Compound  Space group  Functional  Result
C24Hf20KSe4Ta6  Pm, no. 6  r²SCAN  ρ 11.70 g cm⁻³; energy above the lowest-energy combination of other phases 41 meV atom⁻¹; atomization energy per atom 7.76 eV atom⁻¹; density of states at the Fermi level 0.18 per eV per atom
Bi4MgS7  P-3m1, no. 164  r2SCAN+rVV10  ρ 6.06 g cm⁻³; energy above the lowest-energy combination of other phases 44 meV atom⁻¹; atomization energy per atom 3.41 eV atom⁻¹
BaLa3Sb3  R3c, no. 161  r2SCAN+rVV10  ρ 6.40 g cm⁻³; energy above the lowest-energy combination of other phases 36 meV atom⁻¹; atomization energy per atom 4.65 eV atom⁻¹; density of states at the Fermi level 1.03 per eV per atom
BaCuGa  I41md, no. 109  r²SCAN  ρ 5.64 g cm⁻³; energy above the lowest-energy combination of other phases 111 meV atom⁻¹; atomization energy per atom 3.15 eV atom⁻¹; density of states at the Fermi level 0.54 per eV per atom
Y2Si(AsF6)4F6  C2/m  r²SCAN  ρ 3.66 g cm⁻³; atomization energy per atom 4.24 eV atom⁻¹
Cu3Lu3Sb4  I-43d, no. 220  r2SCAN+rVV10  ρ 9.62 g cm⁻³; energy above the lowest-energy combination of other phases 3 meV atom⁻¹; atomization energy per atom 4.46 eV atom⁻¹
CdSe3TeZn3  R3m, no. 160  r2SCAN+rVV10  ρ 5.53 g cm⁻³; atomization energy per atom 2.83 eV atom⁻¹
Al4Au3Pd3Zn2  P4/mmm, no. 123  r²SCAN  ρ 10.63 g cm⁻³; energy above the lowest-energy combination of other phases 72 meV atom⁻¹; atomization energy per atom 3.85 eV atom⁻¹; density of states at the Fermi level 0.25 per eV per atom
CsNb5O13  C2/m, no. 12  r²SCAN  ρ 4.50 g cm⁻³; energy above the lowest-energy combination of other phases 49 meV atom⁻¹; atomization energy per atom 6.49 eV atom⁻¹
Ag2HgS2Se2Sn  C2, no. 5  r2SCAN+rVV10  ρ 6.11 g cm⁻³; energy above the lowest-energy combination of other phases 29 meV atom⁻¹; atomization energy per atom 3.04 eV atom⁻¹
Ra2OsO6  Pnnm  r²SCAN  ρ 8.87 g cm⁻³; energy above the lowest-energy combination of other phases 8 meV atom⁻¹; atomization energy per atom 5.17 eV atom⁻¹
SrGa2Si2O8  P21/c  r²SCAN  ρ 3.79 g cm⁻³; energy above the lowest-energy combination of other phases -26 meV atom⁻¹; atomization energy per atom 5.82 eV atom⁻¹
Sn32GeS7F48  R3  r²SCAN  ρ 4.84 g cm⁻³; energy above the lowest-energy combination of other phases 76 meV atom⁻¹; atomization energy per atom 3.88 eV atom⁻¹
Li2MgSe2SiTe2  C2, no. 5  r2SCAN+rVV10  ρ 3.79 g cm⁻³; atomization energy per atom 3.44 eV atom⁻¹
Ba3NiO4  R-3, no. 148  r2SCAN+U  ρ 5.99 g cm⁻³; energy above the lowest-energy combination of other phases 30 meV atom⁻¹
NbOZr3  Pm-3m, no. 221  r²SCAN  ρ 7.03 g cm⁻³; energy above the lowest-energy combination of other phases 96 meV atom⁻¹; atomization energy per atom 6.39 eV atom⁻¹; density of states at the Fermi level 0.54 per eV per atom